Simulation summary

Crystal  Symmetry  Case  Method  Result
Cu  Fm-3m  H-H pair (interstitial H), 108-site supercell, 3.59 Å apart, sharing 1 host neighbour, each H beside 6 Cu  DFT (r2SCAN)  excess relaxation volume of the pair over the two separated defects combined 0.1 Å^3; greatest distance moved by a host atom 0.05 Å; q_Bader(H) -0.28 e; shortest H-Cu interatomic distance 1.80 Å
aluminum  Fm-3m  Mo_Al-H_i pair, separated by 1.75 Å, 4 host atoms adjacent to both, 5 Al around H, 108-site supercell  DFT (r2SCAN)  excess relaxation volume of the pair over the two separated defects combined -0.8 Å^3; greatest distance moved by a host atom 0.08 Å; q_Bader(Mo) -1.70 e; shortest Mo-Al interatomic distance 2.79 Å; offset Δr(Mo) from the lattice site 0.01 Å; q_Bader(H) -1.07 e